Computed values

We ran r2SCAN+rVV10//rev-vdW-DF2 on N2H4* → NH2NH* + H* on Ru(0001) at a DMBD precoverage of 1.3 nm⁻² (1.59 nm² cell, dmbd: 2,3-dimethylbutadiene) (remark: not checked against measurements) and found that its ΔEr (each adsorbed species calculated separately) is -0.77 eV.